DFT results

ωB97M-V//ωB97X-D3(BJ) run on gas-phase dissociation AlMe(NMe2)2⁻ → Al(NMe2)2 + CH3⁻ (remark: not checked against measurements; the ion is at best metastable) finished: ΔE_diss(0 K) = 3.34 eV